Simulation summary

## Cu₃Au₂Sn [C2, monoclinic]
r2SCAN results
volume per atom: 15.4 Å³ per atom

## ZrRuNiIn [F-43m], (110) surface, 6.7 Å film
HSE12s results
remark: doubtful: it includes the strain energy of another functional's geometry
surface energy γ: 1.69 J/m²

## ordered ScP₀.₅As₀.₅ (112̄0) [R3̄m, rhombohedral], 7.5 Å film
HISS results
remark: doubtful
calculated energy gap: 0.32 eV

## lithium chromium pyrophosphate [P2₁, monoclinic], nitrogen-on-oxygen substitution (site 1 of 7), 1 in 28
HSE06 results
calculated HOMO-LUMO gap: 2.460 eV
total spin moment m_s of the cell: 11 μ_B
largest local spin magnetic moment μ_spin: 2.860 μ_B